Computed values

tetragonal YPd3Ga4 [P4/mmm] / r2SCAN+D3(BJ) / mean density of states in a window of roughly ±0.4 eV centred on EF: 0.444 states/eV per atom
cubic Mn4Al3Zn [Im-3m] / LDA / mean density of states in a window of roughly ±0.4 eV centred on EF: 0.885 states/eV per atom / near-EF spin polarization: -66.07 % / largest atomic spin magnetic moment: 1.921 μB / E_MAE (easy axis > 0): 0.000 meV/atom / MCA energy density (+ easy axis, − easy plane): 0.000 MJ/m³ / orbital magnetic moment of the most magnetic element: 0.052 μB